Computed values

G0W0@r²SCAN, before the exciton run on In2Sc4O9 in P-3c1, #165 finished: calculated G0W0 band gap without excitonic effects = 5.85 eV
G0W0@r²SCAN, before the exciton run on InMg2SbO6 in R3, #146 finished: calculated G0W0 band gap without excitonic effects = 4.79 eV